{"formula": "strontium magnesium niobate", "sg": "P3̄m1, #164", "xc": "GGA-PBE", "density [g/cm³]": 5.190, "mean distance to the nearest neighbour [Å]": 2.145, "lattice constant a [Å]": 5.705, "lattice constant c [Å]": 7.004, "mean distance from the Sr site to its 12 nearest neighbours [Å]": 2.855, "measured": "density = 5.378 g/cm³ (hexagonal perovskite, ceramic, X-ray density), a = 5.638, c = 6.92 Å (hexagonal perovskite, ceramic, 298 K)"}
{"formula": "ordered PtSe₀.₅Te₀.₅", "case": "two-dimensional structure, keeping the Pt₂STe lattice", "xc": "PET-OMat-S (machine-learned potential)", "lowest optical phonon at the zone centre (negative if imaginary) [cm⁻¹]": 90.69}